DFT results

With RPBE, we obtain for MgAg$_{3}$Al [P2$_{1}$/c, no. 14] a RPBE adsorption energy of H of 0.23 eV.

Calculations on Ag2MgSiTe4 [I-4] with HSE06 yield a computed band-gap energy of 1.75 eV.